{"compound": "α-quartz SiO2", "space_group": "P3221", "system": "Zr on Si's site, charge -1, spin 1/2, about C2 symmetry, nucleus: O with 2 Si at 1.60 to 1.63 Å, 3.56 Å from the atom with the most spin, mean of 2 alike", "method": "HSE06 hybrid DFT", "remark": "a lower, rearranged state exists", "site-projected net spin of p character (PAW sphere) [electrons]": 0.003}
{"compound": "monoclinic HfO2", "space_group": "P21/c", "system": "interstitial Co, charge +3, spin 1, about Ci symmetry, nucleus: O with 1 Co at 1.82 Å and 3 Hf at 2.18 to 2.24 Å, 1.82 Å from the atom with the most spin, mean of 2 alike", "method": "HSE06 hybrid DFT", "site-projected net spin of p character (PAW sphere) [electrons]": 0.009}